Computed values

PbSnSi2Te6 (P312, no. 149) | HSE06 | density of states within about 0.4 eV of the Fermi level: 0.227 states/eV per atom
In2SeS (P2/m, no. 10) | r2SCAN+D3(BJ) | electron effective mass: 0.14 electron masses
AgBa2P (R3m, no. 160) | r²SCAN | lowest optical phonon at the zone centre (negative if imaginary): 54.15 cm⁻¹ | mean lattice thermal conductivity at 300 K: 0.821 W/(m K) | lattice thermal conductivity across the c axis at 300 K: 0.896 W/(m K) | lattice thermal conductivity along the c axis at 300 K: 0.670 W/(m K) | mean lattice thermal conductivity at 300 K with a single isotope of each element: 0.822 W/(m K)
Al3Ga3P4As2 (P3m1, no. 156) | PBEsol | electron effective mass: 0.35 electron masses
NH4At (Imm2, no. 44), under biaxial strain of +2% in the (001) plane, other dimensions fixed | PBEsol | energy relative to the unstrained cell: 0.978 meV/atom | mean in-plane stress, positive in tension: 0.439 GPa
Mo2CrLi3O6 (C2/m, no. 12) | vdW-DF-cx (remark: not the ground state; doubtful) | formation energy: -2.16 eV per atom
EuZn3In (I4mm) | PBEsol | formation energy: -0.28 eV per atom
Al5PAs4 (I-4m2) | r2SCAN+D3(BJ) | calculated band gap: 1.77 eV
Hf2ZrGeO8 (C222) | r²SCAN (remark: without LO-TO splitting) | highest zone-center phonon: 839 cm⁻¹
Al3GaP3Sb (Pmm2, no. 25), constrained to the GaAl3P3As lattice | PBEsol (remark: doubtful) | mean electronic relative permittivity: 9.892 | long-wavelength refractive index (mean over directions): 3.145
SnMg2SiN4 (I-42m, no. 121) | r²SCAN | hole mass (harmonic mean over directions): 1.385 m_e
TaNb3C3 (R3m) | MACE-MPA-0 (machine-learned potential) | elastic constant C44: 30.69 GPa | Poisson's ratio (Hill average): 0.379 | longitudinal speed of sound in a polycrystal: 6.359 km/s | transverse speed of sound in a polycrystal: 2.805 km/s | elastic Debye temperature: 405.9 K
Pt2Pd3Mg (P-3m1, no. 164), constrained to the MgPd3Ag2 lattice | PBEsol | calculated band gap: 0.00 eV
NaTlS2 (P-6m2), on the lattice of NaTlSe2 | r²SCAN | mean distance to the nearest neighbour: 2.639 Å | mean distance from the S site to its first shell of neighbours: 2.140 Å
Sr2LaFeRu2O9 (P-3m1) | MACE-MPA-0 (machine-learned potential) (remark: doubtful: the cell and its end members may not have kept one structure) | energy of mixing from Sr2LaFe3O9 and Sr2LaRu3O9 in the P-3m1 structure: -58.47 meV/atom
Ni2HfGe2 (I4/mmm) | r²SCAN | density of states within about 0.2 eV of the Fermi level: 0.528 states/eV per atom | Drude plasma energy (mean over directions): 5.188 eV | Drude plasma energy (in the basal plane): 4.485 eV | Drude plasma energy (along c): 6.364 eV | resistivity times mean free path, ρλ (mean over directions): 10.54 10⁻¹⁶ Ω m² | resistivity times mean free path, ρλ (in the basal plane): 12.91 10⁻¹⁶ Ω m²
Al5AsSb4 (R3m) | PBEsol | calculated smallest direct gap: 0.418 eV
LuAgSeTe (R-3m) | rMS-RPBEl | formation energy: -0.96 eV per atom
V2NbZrN4 (Pmm2, no. 25) | r²SCAN | electron-phonon coupling constant λ: 0.515 | electrons' mean free path at 300 K: 3.237 nm
Mg4KSb3 (R-3m, no. 166) | PBEsol | formation energy: -0.45 eV per atom
Li4OI2 (I4/mmm, no. 139) | PBEsol | formation energy: -1.59 eV per atom
FeCsF6 (R-3m, no. 166) | PBEsol (remark: doubtful) | hole mass (harmonic mean over directions): 5.400 m_e
AuLa2LiO2Te2 (P-4m2, no. 115) | LDA | formation energy: -2.25 eV per atom
Al2Ba2O5 (I-42m, no. 121) | r²SCAN | calculated band gap: 3.37 eV